Task: estimate the r2SCAN+rVV10 result for rhombohedral strontium silver antimonide SrAg₄Sb₂ in R3̄m.
Answer: formation energy -0.4 eV atom⁻¹

Task: estimate the r²SCAN result for LiCu4Al in F-43m.
Answer: formation energy -0.1 eV atom⁻¹

Q: What does r2SCAN+rVV10 give for hexagonal sodium magnesium nitride NaMgN in P6̄m2?
A: The formation energy is -0.3 eV atom⁻¹.

Task: estimate the r2SCAN+rVV10 result for Zr3N2S in P63/mmc.
Answer: formation energy -1.9 eV atom⁻¹

Q: What does r²SCAN give for RaPd2Cd2 in I4/mmm?
A: The formation energy is -0.5 eV atom⁻¹.

Task: estimate the r²SCAN result for KSCl5 in P1.
Answer: formation energy -0.8 eV atom⁻¹

Q: What does r²SCAN give for tetragonal aluminum tantalum oxide AlTaO₄ in P4̄2₁m?
A: The formation energy is -3.2 eV atom⁻¹.

Q: What does r²SCAN give for columbite-type SnO₂?
A: The formation energy is -1.9 eV atom⁻¹.
Measurements on SnO2 (rutile, P42/mnm) find a formation enthalpy of -138.8 kcal/mol.

Q: What does r²SCAN give for α-CdCrO₄?
A: The formation energy is -1.7 eV atom⁻¹.

Q: What does r2SCAN+rVV10 give for La2Os2I in R-3m?
A: The formation energy is -0.7 eV atom⁻¹.

Task: estimate the r²SCAN result for MgPdAg in P4mm.
Answer: formation energy -0.4 eV atom⁻¹

Q: What does r²SCAN give for HoVO4 in I41/amd?
A: The formation energy is -3.3 eV atom⁻¹.